Computed values

1. EuZn2Sb2 in P-3m1, #164: r2SCAN+rVV10 magnetic moment at the Eu site 6.88 Bohr magnetons